Computed values

## Ru₂Be [I4/mmm]
DFT (r2SCAN) results
magnetic moment: 0.00 μB/atom

## ScZrN [R3m]
DFT (r2SCAN) results
mean atomic volume: 16.1 A^3/atom

## LiGeON [Pnma]
DFT (r2SCAN) results
computed energy band gap: 3.74 eV

## Ac₂ScAlO₆ [Fm3̄m]
r2SCAN+rVV10 results
lowest optical phonon frequency at Γ: -116 cm-1
highest zone-centre vibrational frequency including the LO shift: 769 cm-1